Na2PdS8O26 [P2_1/c] | r²SCAN | energy above the convex hull: 0.0 meV/atom | cohesive energy: 4.12 eV atom⁻¹ | ρ: 2.63 g cm⁻³
NaCd2Cl5 [Cmcm] | r2SCAN+rVV10 | closest Cd–Cl contact distance: 2.54 Å | closest Na–Cl contact distance: 2.70 Å
K2BaCd2Te4 [C2/m] | r2SCAN+rVV10 shifted to the HSE06 gap | refractive index at 589 nm in a direction 4° from the a axis: 2.62 | RI at 589 nm (along b): 2.68 | refractive index at 589 nm for light polarized nearly perpendicular to the ab plane: 2.84
Na2CaS3 [P-1] | r²SCAN | cell volume per atom: 23.7 Å³ per atom
Li3Ba2US6 [C2/m] | r2SCAN+rVV10 | cell volume per atom: 24.5 Å³ per atom
TlW(PO4)2 [P-1] | r2SCAN+U shifted to the HSE06 gap | calculated absorption onset energy minus bandgap: 0.25 eV | absorption threshold for vertical transitions at α = 10 μm⁻¹: 3.61 eV | α_direct at λ = 589 nm: 3.1 per μm | η_max of an ideal 0.5 μm thick solar cell (direct transitions only): 16.1 %
Sc4Ge2Sb [I-42d], 121Sb Mössbauer spectrum | r²SCAN | antimony isomer shift referenced to InSb: 1.50 mm/s | quadrupole coupling eQV_zz at the Sb site: -3.42 mm/s | V_zz(Sb): 7.80 ×10²¹ V/m² | EFG asymmetry parameter η at the Sb site: 0.00
Mn2TiGe [Fm-3m] | r²SCAN | closest Mn–Ge contact distance: 2.63 Å | closest Mn–Ti contact distance: 2.63 Å
Ag3Ga5 [Imm2] | r²SCAN | formation energy: 0.09 eV atom⁻¹
ordered BaMg2.5Zn2.5 [Pmmm] | r²SCAN (remark: metallic, and in good metals electrons carry most of the heat) | carrier thermal conductivity at 300 K according to the Wiedemann–Franz law: 27 W/(m·K) | B/G: 1.75 | longitudinal speed of sound: 4.01 km/s | S-wave velocity V_S: 2.28 km/s | mean sound velocity v_m: 2.54 km/s | Debye temp.: 262 K | glass limit of κ_lat: 0.57 W/(m·K)
gamma-MnO2 [C2/m] | r2SCAN+U | depth of the opposite-spin VBM below the overall VBM: 0.32 eV | spin splitting between the conduction band edges: 0.31 eV
Cu2Si [Cm] | r²SCAN | copper 3d density of states at the Fermi energy per eV per copper atom: 0.086 | silicon 3p density of states at the Fermi energy per eV per silicon atom: 0.31
Hf6NiRh5 [Immm] | r²SCAN | closest Hf–Rh contact distance: 2.74 Å | closest Hf–Ni contact distance: 2.77 Å
AgInMoO5 [C2/c] | r2SCAN shifted to the HSE06 gap | absorption threshold for vertical transitions at α = 1 μm⁻¹: 3.44 eV | calculated absorption onset energy minus bandgap: 0.39 eV | absorption threshold for vertical transitions at α = 10 μm⁻¹: 3.90 eV | α_direct at λ = 589 nm: 0.00 per μm | η_max of an ideal 0.5 μm thick solar cell (direct transitions only): 1.7 %
BaSrNi2P2 [P-3m1] | r²SCAN | daylight transmission at 10 nm thickness: 51 % | width of the hyperbolic frequency range: 0.57 eV | average interband contribution to Im(ε) in the 800–2500 nm range: 14
ScCmGe2O7 [C2] | HSE06 | calculated E_g^dir: 4.97 eV | calculated band gap including spin-orbit coupling: 4.35 eV
Zn(HSeO3)2 [P21/c] | r²SCAN | effective mass of holes in the c direction: 2.6 m₀ | b-axis hole effective mass: 7.4 m₀ | hole effective mass along a*: 16 m₀
La3Ga4Al4 [Immm] | r²SCAN | elastic stiffness constant C44: 61.9 GPa | elastic stiffness constant C55: 60.3 GPa | elastic stiffness constant C66: 58.0 GPa
RbNaAgCl3 [P2_1/m] | r2SCAN+rVV10 | energy spacing of the two uppermost valence bands: 0.07 eV
Ca2LaAu2 [P4/mbm] | r²SCAN | formation energy: -0.70 eV atom⁻¹
Y8Ga3Te4S [R-3m] | r2SCAN+rVV10 | average interband contribution to Im(ε) in the 800–2500 nm range: 22
Ti2Ni3Zn [P-3m1] | r²SCAN | net magnetization: 0.00 μB/atom
RbCr5Te8 [C2/m] | r2SCAN+rVV10 | plasma frequency ω_p: 0.95 eV | Fermi-surface rms average of v_F: 1.95 ×10⁵ m/s | ρ_0λ product: 116 ×10⁻¹⁶ Ω m² | smallest intraband plasma frequency: 0.66 eV | maximum plasma frequency: 1.14 eV | ρλ product along the best axis: 85.2 ×10⁻¹⁶ Ω m²
Sr2Au4Ga3Sb [P-4m2] | r²SCAN | formation energy: -0.61 eV atom⁻¹
Sr2(OH)2ICl [P3m1] | r²SCAN | effective mass of conduction electrons within the a–b plane: 0.46 m₀ | electron mass parallel to the c-axis: 0.38 m₀
Pt2Bi3Sb [P21] | r2SCAN+rVV10 | average Bader charge of Pt: -0.85 e | average Bader charge of Bi: 0.44 e | average Bader charge of Sb: 0.40 e
CaYAu2 [P4/mmm] | r²SCAN | volume-normalized absorption cross section of a small nanosphere in water (400–700 nm): 34 μm²/μm³ | volume-normalized absorption cross section of a small nanosphere in water (700–1350 nm): 5.5 μm²/μm³
Sr2Au2Pb [Cmmm] | r²SCAN | plasma frequency ω_p: 4.76 eV | Fermi-surface rms average of v_F: 7.33 ×10⁵ m/s | ρ_0λ product: 17.0 ×10⁻¹⁶ Ω m² | smallest intraband plasma frequency: 3.90 eV | maximum plasma frequency: 5.26 eV | ρλ product along the best axis: 12.7 ×10⁻¹⁶ Ω m²
Ag4AuIn [Cmmm] | r²SCAN | plasma frequency ω_p: 7.95 eV | Fermi-surface rms average of v_F: 12.8 ×10⁵ m/s | ρ_0λ product: 10.3 ×10⁻¹⁶ Ω m² | smallest intraband plasma frequency: 7.45 eV | maximum plasma frequency: 8.33 eV | ρλ product along the best axis: 9.36 ×10⁻¹⁶ Ω m²
bcc Cu | r²SCAN (remark: elastically unstable) | elastic stiffness constant C11: 157 GPa | elastic stiffness constant C12: 165 GPa | elastic stiffness constant C44: 112 GPa
Ra2NbMoO6 [Fm-3m] | r2SCAN+U | cell volume per atom: 14.4 Å³ per atom
KCe2Br7 [Cmmm] | HSE06 | magnitude of the largest Ce magnetic moment within atomic spheres: 0.99 μ_B